ordered In$_{0.25}$Ga$_{0.5}$Al$_{0.25}$ (No. 123) was studied in OFR2, where its enthalpy of formation equals 0.15 eV per atom.

InGa$_{3}$BP$_{5}$ (No. 160) was studied in optPBE-vdW (remark: doubtful: it includes the strain energy of another functional's geometry), where its enthalpy of formation equals -0.19 eV per atom.

Within r2SCAN meta-GGA, SrPtAl$_{2}$ (No. 166) is found to have an enthalpy of formation of -0.81 eV per atom.

Pd$_{2}$B (No. 58) was studied in r2SCAN+SOC, where its enthalpy of formation equals -0.28 eV per atom.

Hf4SnPbAs6 (I-42m) was studied in DFT (PBEsol), where its enthalpy of formation equals -0.56 eV per atom.

NbV$_{3}$Ni$_{4}$ (No. 107) was studied in HSE06 hybrid DFT, where its enthalpy of formation equals -0.10 eV per atom.

Within optB86b-vdW, RuPdSi$_{2}$ (No. 26) is found to have an enthalpy of formation of -0.58 eV per atom.

TaIrRhZn (No. 119) was studied in SevenNet-l3i5 (machine-learned potential), where its enthalpy of formation equals -0.56 eV per atom.

CaSiPAs (No. 24) was studied in mBEEF, where its enthalpy of formation equals -0.71 eV per atom.

Within RPA@r2SCAN, PtAl4Si (P4/mmm) is found to have an enthalpy of formation of -0.48 eV per atom.

Ca$_{2}$PdCuP$_{2}$ (No. 187) was studied in HSE06 hybrid DFT (remark: doubtful: it includes the strain energy of another functional's geometry), where its enthalpy of formation equals -1.05 eV per atom.

Within MACE-MPA-0 (machine-learned potential), HfZrPb (P4/nmm) is found to have an enthalpy of formation of -0.12 eV per atom.

Lu$_{6}$SeS$_{12}$ (No. 148) was studied in r2SCAN+SOC (remark: doubtful: it includes the strain energy of another functional's geometry), where its enthalpy of formation equals -1.70 eV per atom.

Within DFT (PBEsol), Mg$_{2}$NCl (No. 166) is found to have an enthalpy of formation of -1.24 eV per atom.

Within r2SCAN meta-GGA, ordered MoSn$_{1.5}$Ge$_{0.5}$ (No. 42) is found to have an enthalpy of formation of 0.09 eV per atom.

Hf$_{2}$Ti$_{2}$N$_{4}$SO (No. 38) was studied in HSE06 hybrid DFT, where its enthalpy of formation equals -1.80 eV per atom.

Ti2NbFe2Pd (I4/mmm) was studied in HSE06 hybrid DFT, where its enthalpy of formation equals -0.03 eV per atom.

SrGe$_{2}$Br$_{5}$Cl (No. 8) was studied in DFT (PBEsol), where its enthalpy of formation equals -1.24 eV per atom.

ZnZr$_{3}$N$_{4}$ (No. 139) was studied in MACE-MPA-0 (machine-learned potential), where its enthalpy of formation equals -1.29 eV per atom.

CsVS$_{2}$ (No. 15) was studied in SevenNet-l3i5 (machine-learned potential), where its enthalpy of formation equals -1.14 eV per atom.

Within DFT (PBEsol), ordered In$_{0.375}$Ga$_{0.375}$Al$_{0.25}$N (No. 160) is found to have an enthalpy of formation of -0.49 eV per atom.

Within MS-PBEl, NbIrCo (No. 194) is found to have an enthalpy of formation of -0.41 eV per atom.

NbMoSi$_{4}$ (No. 12) was studied in PET-OMAD-S (machine-learned potential), where its enthalpy of formation equals -0.58 eV per atom.

BaAg$_{2}$Si$_{2}$ (No. 139) was studied in RPA@r2SCAN (remark: doubtful: it includes the strain energy of another functional's geometry), where its enthalpy of formation equals -0.21 eV per atom.

Within BEEF-vdW, SeP$_{2}$O$_{6}$F$_{2}$ (No. 147) is found to have an enthalpy of formation of -1.78 eV per atom.

Within OFR2, Ta$_{3}$Se (No. 223) is found to have an enthalpy of formation of 0.03 eV per atom.

RuPb$_{4}$P$_{4}$ (No. 1) was studied in rev-vdW-DF2 (remark: doubtful: it includes the strain energy of another functional's geometry), where its enthalpy of formation equals 0.13 eV per atom.

Within r2SCAN+rVV10, MgZn3Ge4As8 (P1) is found to have an enthalpy of formation of -0.23 eV per atom.

Cd$_{4}$Hg$_{2}$Se$_{4}$TeS (No. 8) was studied in PET-MAD-S 1.6 (machine-learned potential), where its enthalpy of formation equals -0.57 eV per atom.

Within PET-MAD-S 1.6+D3(BJ) (machine-learned potential), BiRhCl6 (C2) is found to have an enthalpy of formation of -1.05 eV per atom.

Within SevenNet-l3i5 (machine-learned potential), Y$_{6}$Al$_{2}$O (No. 225) is found to have an enthalpy of formation of -0.87 eV per atom.

MgLiTe2 (Amm2) was studied in DFT-LDA, where its enthalpy of formation equals -0.65 eV per atom.